DFT results

r2SCAN+rVV10 gives one H2O molecule in amorphous MgAl2O4 (at one cell's lowest site, centred 2.18 Å from the nearest atom of the undisturbed glass, closest contact H to O 1.65 Å, at rest) (remark: a learned potential made the glass; bonds of the glass change; for the intact gas, which may also react with the glass) a QTAIM charge of the molecule of -0.06 e, a greatest distance between bonded atoms of the molecule of 1.007 angstrom, a max. atomic displ. (host atoms) of 0.55 angstrom and a strain energy of the glass network of 0.88 eV.
r2SCAN+rVV10 predicts that one CO2 molecule in borosilicate glass with an atomic ratio B:Si = 4:15 (modeled as Si30B8O72) (at rest in the lowest-energy site of one cell, centered 2.96 Å from the nearest atom of the pristine glass, shortest contact O–B 2.79 Å) (remark: the glass is a bond-switching model) has a QTAIM charge of the molecule of -0.01 e, a greatest distance between bonded atoms of the molecule of 1.169 angstrom, a max. atomic displ. (host atoms) of 0.05 angstrom and a strain energy of the glass network of 0.02 eV.
r2SCAN+rVV10 gives one HF molecule in SiOₓ (amorphous, x = 1.75, cell formula Si40O70) (at one cell's bottleneck, in a ring of 10 Si and 9 O atoms, centred 1.97 Å from the nearest atom of the undisturbed glass, closest contact H to O 1.49 Å, at the transition state) (remark: the glass is a bond-switching model) a QTAIM charge of the molecule of -0.06 e, an intramolecular bond distance of 0.960 angstrom, a max. atomic displ. (host atoms) of 0.54 angstrom and a strain energy of the glass network of 0.39 eV.
r2SCAN+rVV10 gives one CO molecule in GeSe2 with an amorphous structure (at rest in the lowest-energy site of one cell, centered 3.2 Å from the nearest atom of the pristine glass, shortest contact C–Se 3.22 Å) (remark: a learned potential made the glass) a QTAIM charge of the molecule of -0.08 e, an intramolecular bond distance of 1.140 angstrom, a max. atomic displ. (host atoms) of 0.23 angstrom and a strain energy of the glass network of 0.04 eV.